DFT results

According to GFN1-xTB (tight binding), monoclinic NbWS4 (niobium tungsten sulfide) (Cm, no. 8) has a density of states within about 0.2 eV of the Fermi level of 0.711 states/eV per atom.

According to r2SCAN+rVV10, hexagonal Ti6GaSb (titanium gallium antimonide) (P-6m2, no. 187) has a density of states within about 0.2 eV of the Fermi level of 0.940 states/eV per atom.

At the revTPSS level, orthorhombic intermetallic MoAg (Cmmm, no. 65) (+3% strain along [100], no Poisson relaxation) shows a density of states within about 0.2 eV of the Fermi level of 0.717 states/eV per atom and a mean Fermi velocity of 5.477 10⁵ m/s.

According to PBEsol, cubic nickel disilicide (Fm-3m, no. 225) ((110)-plane biaxial strain: +3%, cell clamped out of plane) has a density of states within about 0.2 eV of the Fermi level of 0.317 states/eV per atom, a mean Fermi velocity of 6.744 10⁵ m/s and a mean in-plane stress, positive in tension of 9.123 GPa.

At the vdW-DF-cx level, Ga3AlN2AsP (Cm) (-1.5% biaxial strain in the (010) plane) shows a density of states within about 0.2 eV of the Fermi level of 0.078 states/eV per atom.

According to LDA, cubic nickel monoselenide (F-43m, no. 216) has a density of states within about 0.2 eV of the Fermi level of 0.941 states/eV per atom, a mean Fermi velocity of 5.585 10⁵ m/s, a shear modulus (Hill average) of 12.74 GPa, a Young's modulus (Hill average) of 36.85 GPa, an elastic constant C11 of 126.1 GPa and an elastic constant C12 of 110.1 GPa.

At the PBEsol level, cubic intermetallic Li2AgSn (F-43m, no. 216) (at p = 10 GPa) shows a density of states within about 0.2 eV of the Fermi level of 0.228 states/eV per atom, a mean Fermi velocity of 11.04 10⁵ m/s, a Drude plasma energy (mean over directions) of 7.087 eV and a resistivity times mean free path, ρλ (mean over directions) of 11.06 10⁻¹⁶ Ω m².

At the RPBE level, tetragonal intermetallic Fe3Co2Pd (P4/mmm, no. 123) shows a density of states within about 0.2 eV of the Fermi level of 0.642 states/eV per atom, a spin polarisation near the Fermi level of -56.21 % and a largest spin moment on one atom of 2.939 μB.

According to LDA, monoclinic HfPdCo2Si4 (hafnium palladium cobalt silicide) (Pm, no. 6) (at p = 8 GPa) has a density of states within about 0.2 eV of the Fermi level of 0.382 states/eV per atom.

According to PBE, CoPtPd (P3m1) has a density of states within about 0.2 eV of the Fermi level of 1.034 states/eV per atom, a mean Fermi velocity of 3.880 10⁵ m/s, a spin polarisation near the Fermi level of -64.20 % and a largest spin moment on one atom of 1.982 μB.

According to r²SCAN, a two-dimensional structure of ZnSiSe3 has a density of states within about 0.2 eV of the Fermi level of 0.211 states/eV per atom.

At the rev-vdW-DF2 level, CoCuTe3 (C2/m) shows a density of states within about 0.2 eV of the Fermi level of 0.799 states/eV per atom, a spin polarisation near the Fermi level of -21.62 % and a largest spin moment on one atom of 0.594 μB.